Computed values

Within r²SCAN+D4, rhombohedral bismuth antimonide BiSb (#160) is found to have a bulk elastic modulus of 35 GPa.
Within r²SCAN+rVV10, triclinic FeW4(N3)23NF (#1) is found to have a bulk elastic modulus of 13 GPa.
Within r2SCAN, orthorhombic calcium scandium zirconium oxide Ca4Sc7ZrO16 (#26) is found to have a bulk elastic modulus of 158 GPa.
monoclinic (H3O)UO2(HSeO3)(SeO4) (#14) was studied in r²SCAN+D4, where its bulk elastic modulus equals 19 GPa.
rhombohedral Zr3C2Cl2 (#166) was studied in r2SCAN, where its bulk elastic modulus equals 52 GPa.
Within r2SCAN, CoNi4Cu11 (R3m) is found to have a bulk elastic modulus of 178 GPa.
orthorhombic cobalt chromium nitride Co2CrN3 (#44) was studied in r2SCAN, where its bulk elastic modulus equals 179 GPa.
Within r2SCAN, monoclinic Zr2GeO6 (#15) is found to have a bulk elastic modulus of 206 GPa.